Computed values

α-Ge3N4(10-10) covered by orthorhombic LaYO3(100)
functional: r2SCAN+rVV10 with HSE06 band edges
band offset VBM(film) − VBM(substrate): -1.27 eV
band offset CBM(film) − CBM(substrate): 1.26 eV

cubic MnS(100) covered by monoclinic HfZrO4(001) [ferroelectric hafnia (100)]
functional: r2SCAN+rVV10 with HSE06 band edges
band offset VBM(film) − VBM(substrate): -2.97 eV
band offset CBM(film) − CBM(substrate): -0.0697 eV

monoclinic ScAl3N4(010) [wurtzite (11-20)] covered by trigonal SrMg2As2(0001)
functional: r2SCAN+rVV10 with HSE06 band edges
band offset VBM(film) − VBM(substrate): 1.84 eV
band offset CBM(film) − CBM(substrate): -1.34 eV

I4/mcm TlInSe2(100) on F-43m ZnSe(111)B, fit 2
functional: r2SCAN+rVV10 with HSE06 band edges
band offset VBM(film) − VBM(substrate): 0.216 eV
band offset CBM(film) − CBM(substrate): -1.18 eV

t-ZrO2(101) covered by rhombohedral Sb2TeSe2(0001)
functional: r2SCAN+rVV10 with HSE06 band edges
band offset VBM(film) − VBM(substrate): 3.16 eV
band offset CBM(film) − CBM(substrate): -2.03 eV

tetragonal CuGaS2(110) covered by monoclinic Cu2GeS3(010)
functional: r2SCAN+rVV10 with HSE06 band edges
band offset VBM(film) − VBM(substrate): 0.588 eV
band offset CBM(film) − CBM(substrate): -0.366 eV

cubic VFeSb(100) covered by t-HfO2(001)
functional: r2SCAN+rVV10 with HSE06 band edges
band offset VBM(film) − VBM(substrate): -3.84 eV
band offset CBM(film) − CBM(substrate): 1.02 eV

R-3m NaHoS2(10-14) on F-43m GaAs(100)
functional: r2SCAN+rVV10 with HSE06 band edges
remark: 4f levels left out
band offset VBM(film) − VBM(substrate): -2.16 eV
band offset CBM(film) − CBM(substrate): -0.356 eV

rhombohedral Bi2Te2Se(0001) covered by orthorhombic Sb2S3(100)
functional: r2SCAN+rVV10 with HSE06 band edges
band offset VBM(film) − VBM(substrate): -0.310 eV
band offset CBM(film) − CBM(substrate): 1.18 eV

R-3m KNdTe2(10-14) on P42/mnm SnO2(100), fit 2
functional: r2SCAN+rVV10 with HSE06 band edges
remark: 4f levels left out
band offset VBM(film) − VBM(substrate): 3.13 eV
band offset CBM(film) − CBM(substrate): 1.86 eV

orthorhombic InS(100) covered by M'-type GdTaO4(010)
functional: r2SCAN+rVV10 with HSE06 band edges
remark: 4f levels left out
band offset VBM(film) − VBM(substrate): -2.27 eV
band offset CBM(film) − CBM(substrate): 1.44 eV

zinc-blende BN(110) covered by cubic PbS(110)
functional: r2SCAN+rVV10 with HSE06 band edges
band offset VBM(film) − VBM(substrate): 3.44 eV
band offset CBM(film) − CBM(substrate): -1.91 eV